Computed values

Calculations on a bismuth dopant on a zinc site (Bi<sub>Zn</sub>) in ZnO (charge +2, spin 1/2, about C3v symmetry, nucleus: Zn with 4 O at 1.92 to 2.05 Å, 2.05 Å from the atom with the most spin, mean of 6 alike) with r2SCAN on HSE06 geometries yield a C<sub>Q</sub>(⁶⁷Zn) of 19.6 MHz and an integrated spin magnetization in the atom's Voronoi volume of 0.003 electrons.